First-principles data

At the LAK ΔSCF on r2SCAN geometries level, a Zn atom (neighbours O at 1.95, 1.99, 2.11 and 2.26 Å; nearest metal Ga at 3.04 Å; 3.37 Å from the defect) at an O vacancy (charge +2; the missing O was bonded to 2 Ga and 2 Zn; nearest metals Ga at 1.8 Å, Ga at 2.0 Å, Zn at 2.1 Å, Zn at 2.6 Å and Zn at 3.4 Å) in non-crystalline Ga-Zn oxide of metal composition Ga:Zn = 1:1 (remark: not checked against measurements; a learned potential made the glass; without the cell's charged background, about 0.2 eV higher per unit of positive charge) shows a Zn 2p core-level binding energy shift relative to the Zn average in the defect-free film of 0.83 eV. According to B3LYP-D4/C-PCM, the intermediate in the aqueous cleavage of the Si-O bond of Si(OSiH3)2(SiH3)-OSiH3 (a cluster model of silicon's native oxide) by H3PO4 (3 further explicit waters, etchant at 1 mol/L, associative path; at this point: adduct) has a silicon–oxygen separation along the bond to the leaving group of 1.687 angstrom. According to optB88-vdW//rev-vdW-DF2, the reaction SiH3Cl* → SiH2Cl* + H* on Si-terminated C54-TiSi2(111) precovered with 4.4 CH3CH(CH3)O per nm² (1.36 nm² cell) (remark: the same calculation in rev-vdW-DF2 missed its lab check on clean surfaces' barriers; the surface itself rearranges; the layer rearranges into a higher form than its reference, and a lower one may exist; the layer has a lower arrangement that the search missed; counts from the reactant's rearranged layer; the top may be too high, as its layer is in a higher form than the reactant's; the search may have missed a lower arrangement of the layer) has a transition-state energy relative to the separately adsorbed products of 0.21 eV. At the HSE06 level, substitutional S complexed with substitutional S in diamond cubic silicon (charge +1, spin 1/2, about D3d symmetry, nucleus: Si with 4 Si at 2.35 to 2.36 Å, 4.51 Å from the atom with the most spin, mean of 6 alike) (remark: probably depends on the cell's size; sensitive to the k-mesh; the isotropic part lacks core polarization) shows an isotropic hyperfine interaction with the ²⁹Si nucleus of -7.87 MHz and a b(²⁹Si) (A∥ = a + 2b) of -0.06 MHz. At the HSE06 level, a Zn substitutional on Ga complexed with a vacant Ga site in wurtzite gallium nitride (net spin 1 μB at charge +1 and 0 μB at charge 0) (remark: the same atoms are lower as another defect) shows a (+1/0) defect level above the top of the valence band of 1.10 eV and a donor ionization energy (+1/0) of 2.11 eV. At the rev-vdW-DF2 level, Ni(dmap)2 adsorbed on Al/Ni-terminated NiAl(110) precovered with 4.9 C2H5 per nm² (1.64 nm² cell, dmap: 1-dimethylamino-2-propoxide) (remark: this method missed its lab check on clean surfaces; it binds differently on the clean surface) shows an adsorption energy relative to that on the clean surface (positive = destabilized) of 1.23 eV. At the r2SCAN+rVV10 level, a bilayer of MoSiGeN4 (N-Si-N-Mo-N-Ge-N from the bottom) on WSi2N4 in AbBcBbA CaAbAaC stacking (sites lettered from the bottom, anions in capitals, strained to a common lattice) (remark: not checked against measurements) shows a stacking energy relative to AbBcBbA BcCaCcB of 0.06 meV per unit cell, an interlayer spacing d (between the facing atomic planes) of 2.989 angstrom, an electrostatic potential step Δφ across the slab (vacuum above minus below) of -725.4 mV, an interlayer shear mode of rigid layers of 16.7 cm⁻¹, a layer-breathing phonon frequency with the layers treated as rigid of 29.9 cm⁻¹ and an electron transfer from the bottom layer to the top layer of 2.99 ×10¹² cm⁻². According to r2SCAN + T-matrix and Boltzmann transport, Pt on Si's site in 3C-SiC (space group F-43m) (charge +1, 1 unpaired electron, no free-carrier scattering, 1e20 defects/cm³) (remark: this method missed its lab check on dopants that give free carriers; the defect's scattering is probably a little low; leaves out scattering by the defect's spin or reorientation; rough, as its electronic state depends on the k-points; sensitive to a small gap between the defect's levels) has an average phonon-defect scattering rate at 2 THz due to force-constant changes only of 340 ns⁻¹, an average phonon-defect scattering rate at 3 THz due to force-constant changes only of 950 ns⁻¹, an average phonon-defect scattering rate at 4 THz due to force-constant changes only of 310 ns⁻¹, an average phonon-defect scattering rate at 6 THz due to force-constant changes only of 160 ns⁻¹, an average phonon-defect scattering rate at 8 THz due to force-constant changes only of 150 ns⁻¹ and an average phonon-defect scattering rate at 12 THz due to force-constant changes only of 76 ns⁻¹. At the HSE06 level, a N substitutional on O in ferroelectric orthorhombic hafnium oxide (on the O site with 3 Hf neighbours at a mean 2.10 Å, net spin 1 μB at charge +2 and 0 μB at charge +1, in a metastable form at charge +1) (remark: such barriers missed their lab check, and real ones can be far lower) shows a classical barrier to electron trapping by the defect in charge state +2, from configuration-coordinate curves of 1.88 eV, an electron capture barrier from Marcus theory (initial charge state +2) of 1.51 eV, a classical hole trapping barrier from configuration-coordinate potential energy curves, defect charge +1 before capture of 0.15 eV and a Marcus barrier for hole capture in charge state +1 of 0.15 eV. According to PBEsol ΔSCF on r2SCAN geometries, a La substitutional on Hf complexed with a Mg substitutional on Hf in ordered Hf0.5Zr0.5O2 (space group Pc, No. 7) (polar orthorhombic phase, Hf and Zr in alternate (001) planes, charge -1, atom: Mg with 7 O at 1.99 to 2.40 Å, part of the defect) (remark: such values missed their lab check, which had only other elements; the frozen core may make Mg's shifts 10 to 20% too large) has a Mg 2p binding energy minus that of magnesium substituting for hafnium in charge state -2 of 0.10 eV. According to r2SCAN-D4/SMD//B3LYP-D4, the aqueous cleavage of the Si-C bond of Si(OH)3-CH2Si(OH)3 (a cluster model of SiC or SiCO) by water (3 further explicit waters, in pure water, associative path) (remark: this method missed its lab check) has an activation free energy at 25 °C (largest rise from the reactants or any earlier minimum) of 156.7 kJ mol⁻¹ and a log₁₀(k_TST/s⁻¹) per bond (pure H₂O, 25 °C) of -14.7. According to r2SCAN, interstitial K in amorphous TiN (relaxed from the largest voids, mean over sites) (remark: a learned potential made the glass) has a net Bader charge on K in the relaxed resting position of 0.65 e, a Bader atomic volume of K in the relaxed resting position of 13.9 Å³, a local magnetic moment of K in the relaxed position of 0 μ_B and a nearest-neighbor distance of K in the relaxed structure of 2.39 angstrom. According to DD-PBE0 + transition-state theory with r2SCAN prefactors, two hydrogen atoms substituting for one oxygen atom in a low-density amorphous InGaZnO4 model (4.75 g/cm³) (mean over sites) (remark: a learned potential made the glass; not checked against measurements; a larger cell would probably lower r2SCAN's barrier at some sites) has a log₁₀(k/s⁻¹), 2 M–H → H2 via the lowest barrier, charge state 0, 100 °C of -7.1, a log₁₀(k/s⁻¹), 2 M–H → H2 via the lowest barrier, charge state 0, 250 °C of -1.3 and a log₁₀(k/s⁻¹), 2 M–H → H2 via the lowest barrier, charge state 0, 400 °C of 2.0. According to harmonic transition-state theory on rev-vdW-DF2, the reaction Ru(C2H5)Cp(CO)2* → Ru(CH3CH)Cp(CO)2* + H* on Ru(0001) precovered with 5.0 O per nm² (1.59 nm² cell) (remark: this method missed its lab check on clean surfaces' barriers; may be too fast, as any rise to the separated fragments isn't counted) has a log10 of the forward rate coefficient in s⁻¹ at 200 °C of 8.7, a log10 of the forward rate coefficient in s⁻¹ at 300 °C of 9.4 and a log10 of the forward rate coefficient in s⁻¹ at 400 °C of 9.8. According to RPBE on rescaled r2SCAN geometries, B at a vacancy trap on the C sublattice of cubic ZrC (zirconium carbide) (space group Fm-3m, No. 225) (B next to 6 Zr) (remark: not checked against measurements) has an E_b of interstitial B to the vacancy (no ZPE, E_b > 0 for attraction) of 2.19 eV and an E_b(B–vacancy) for interstitial B (positive = bound, incl. r²SCAN ZPE) of 2.22 eV. According to r2SCAN ΔSCF on r2SCAN+rVV10 geometries, a surface Cu atom (bonded to 9 Cu, and to C and Co of the adsorbate; 0.1 Å above the adsorbate-free surface's top heavy atom) beside the adsorbed product of the step CoCp(CO)2 → Co(C5H5)(CO)* + CO* on clean Cu(111) (coverage 1.14 per nm²) (remark: its lab check passed, but had no case like this; not fully relaxed in its magnetic state; the product may have lower forms) has a Cu 2p3/2 core-level binding energy relative to E_F (calibrated against one experimental peak) of 932.96 eV, a Cu 2p3/2 chemical shift referenced to the substrate's own Cu 2p3/2 line of 0.16 eV, an initial-state term of ΔE_B(Cu 2p3/2) relative to the substrate line of 0.24 eV and a core-hole screening contribution to the Cu 2p3/2 BE shift relative to the substrate signal of -0.08 eV. According to HSE06 ΔSCF on r2SCAN+rVV10 geometries, an F atom (bonded to 2 Zn of the surface) of reacted XeF2 (split into FXe (on O) and F (on Zn)) on fluorinated ZnO(10-10) (wurtzite) with F at 11.9 per nm² (coverage 0.75 per nm²) (remark: not checked against measurements; the surface is metastable, as it has a lower form; other products may be lower) has a F 1s binding energy shift relative to F bonded to Xe in gas-phase XeF2 of -0.44 eV. According to r2SCAN ΔSCF on r2SCAN+rVV10 geometries, an N atom (in C6H16HfN2; bonded to 2 C and Hf) of the adsorbed product of the step O-H* + O-Hf(NEtMe)3* → (O)2Hf(NEtMe)2* + HNEtMe (earlier: Hf(NEtMe)4 binds at O-H and loses NEtMe as HNEtMe) on hydroxylated monoclinic ZrO2(001), with 7.5 bridging OH per nm² (coverage 0.93 per nm²) (remark: its lab check passed, but had no case like this; the product may have lower forms) has an E_B(N 1s) (adsorbate-free surface E_vac = 0, calibrated to one experimental line) of 402.57 eV. At the r2SCAN+rVV10//rev-vdW-DF2 level, solid Fe(C10H14O2)(CO)3 (C10H14O2 has SMILES CC(=O)OC1=CC(C)(C)CC=C1) (molecular crystal, space group P-1, 2 formula units per primitive cell) (remark: the same calculation in rev-vdW-DF2 missed its lab check on differences between like compounds) shows a ΔE_sub (static, no vibrations) of 115.7 kJ mol⁻¹ and a ΔH_subl at T = 298 K of 110.4 kJ mol⁻¹. According to dielectric-dependent r2SCAN hybrid on r2SCAN geometries, Ge on Al's site at the threading edge (a-type) dislocation in AlN (space group P63mc) (Burgers vector 1/3⟨11-20⟩, line along [0001], glide plane (1-100), core structure: 4 ring, one defect per 10.0 Å of line) (remark: the same calculation in r2SCAN missed its lab check in Si; the clean core has a lower form, which was corrected for; the core shifts or is rebuilt, so it depends on the defects' spacing) has a binding energy to the dislocation (positive = attractive) for a mid-gap Fermi level, charge state -1 at the core and +1 in the bulk of 0.91 eV. According to r2SCAN+rVV10, atomic N on clean non-crystalline Al2O3 (coverage 0.90 per nm²) (remark: not checked against measurements; one small patch, and a learned potential made the glass) has an adsorption energy, negative when adsorption is favourable of -1.22 eV and an E_ad referenced to 0.5 N2 of 3.58 eV. At the HSE06 level, a Si vacancy near the interface of SiO2 on 4H-SiC(1-100) (5.6 Å into the 4H-SiC from interface 2, at a site bonded to 4 C) (remark: one site in one model; a metastable level; the defect moves or rebonds away from this site; this method missed its lab check) shows a fixed-geometry +1 → 0 level above the valence-band edge of 4H-SiC of 2.62 eV, an E_relax after vertical transition (+1 → 0) of 0.54 eV, a fixed-geometry 0 → +1 level above the valence-band edge of 4H-SiC of 1.51 eV, an E_relax after vertical transition (0 → +1) of 0.57 eV and a total mass-weighted displacement, +1/0 of 2.0 amu^½ Å. According to rev-vdW-DF2, an ordered monolayer of the carboxylic acid C13H10O2 (R-COOH → RCOO* + ½ H2, R = biphenyl-4-yl) on clean Ni(111) (remark: not checked against measurements; a small difference, which magnifies errors) has a reaction energy per additional molecule as coverage goes from 3.21 to 3.85 nm⁻² (negative if favourable) of -2.1 eV and a reaction energy per additional molecule as coverage goes from 3.85 to 4.81 nm⁻² (negative if favourable) of -1.5 eV. At the r2SCAN molecular dynamics level, one impact of a neutral 25 eV Kr atom on clean (100) surface of TiN (incident along the normal, on a line that passes 1.08 Å from N at the top and 1.12 Å from Ti 0.2 Å below the top, slab at 0 K, depths below the host's highest atom, negative above it) (remark: one trajectory, not a mean) shows a projectile kinetic energy at 1.3 fs of 25.04 eV, a projectile kinetic energy at 9.8 fs of 25.03 eV, a projectile kinetic energy at 18.4 fs of 24.83 eV, a projectile kinetic energy at 27.1 fs of 23.32 eV, a projectile kinetic energy at 36.4 fs of 16.55 eV and a projectile kinetic energy at 43.3 fs of 8.47 eV.